RuAl [Pm-3m, cubic], Ar at a vacancy trap on the Ru sublattice, Ar coordination: 8 Al + 6 Ru / DFT-r2SCAN (remark: not checked against measurements; the small cell strains the interstitial, raising its energy) / binding energy of interstitial Ar to the vacancy (positive if they attract, without zero-point energy): 5.96 eV / binding energy of interstitial Ar to the vacancy (positive if they attract, with zero-point energy): 5.98 eV
Al₃Sc [Pm-3m, cubic], Ar at a vacancy trap on the Sc sublattice, Ar coordinated by 12 Al / PBEsol on rescaled r2SCAN geometries (remark: not checked against measurements; the small cell strains the interstitial, raising its energy) / binding energy of interstitial Ar to the vacancy (positive if they attract, without zero-point energy): 4.44 eV / binding energy of interstitial Ar to the vacancy (positive if they attract, with zero-point energy from r2SCAN): 4.43 eV